{"formula": "OH-terminated anatase TiO2(001) (4.7 terminal OH nm⁻²)", "case": "surface Ti atom (bonded to 6 O; 1.5 Å below the adsorbate-free surface's top heavy atom) beside intact adsorbed SiCl4, coverage 0.78 per nm²", "xc": "r2SCAN ΔSCF on r2SCAN+rVV10 geometries", "remark": "its lab check passed, but had no case like this; the real surface's full reconstruction is left out; its calibration, in a metal, may not carry over; less sure, as electrons probably drifted into a level that the hole pulls down; less sure for a transition metal in a compound", "Ti 2p3/2 BE (vs. E_vac of the adsorbate-free surface, one-point calibration to experiment) [eV]": 463.35}